First-principles data

## trigonal CuRhF6 in No. 163
SevenNet-l3i5+D3(BJ) (machine-learned potential) results
incompressibility: 38 GPa

## monoclinic Pd3RhNi in No. 8
SevenNet-l3i5 (machine-learned potential) results
incompressibility: 201 GPa

## KRbCd2F6 in Fm-3m
PET-MAD-S 1.6 (machine-learned potential) results
incompressibility: 65 GPa

## monoclinic NaZn2InS4 in No. 8
MACE-MPA-0 (machine-learned potential) results
incompressibility: 44 GPa

## monoclinic CaZrAs2O8 in No. 12
MACE-MPA-0 (machine-learned potential) results
incompressibility: 58 GPa

## RbAgF2 in R-3m
PBEsol results
incompressibility: 18 GPa

## tetragonal MgCuP in No. 129
PET-OMat-S (machine-learned potential) results
incompressibility: 93 GPa

## tetragonal BaAcO2I in No. 107
PBEsol results
incompressibility: 35 GPa

## monoclinic YWN3 in No. 12
SevenNet-0 (machine-learned potential) results
remark: doubtful: it relaxed to a cell whose proportions differ from the given one's by over 8%
incompressibility: 118 GPa

## monoclinic Y2IrSi2 in No. 12
PBEsol results
incompressibility: 120 GPa

## orthorhombic Ba4Cu2O4IClBr2 in No. 38
MACE-MPA-0 (machine-learned potential) results
incompressibility: 22 GPa

## rhombohedral Zn5SSe3Te in No. 160
MACE-MPA-0 (machine-learned potential) results
incompressibility: 54 GPa

## monoclinic Ca6SeTeS4 in No. 5
PET-OMat-S (machine-learned potential) results
incompressibility: 50 GPa

## Cs2MgBr4 in I4/mmm
revPBE0 results
incompressibility: 12 GPa

## monoclinic Pb2CdSnTe4 in No. 10
LDA results
incompressibility: 51 GPa

## hexagonal SrCuAs in No. 187
r²SCAN results
incompressibility: 64 GPa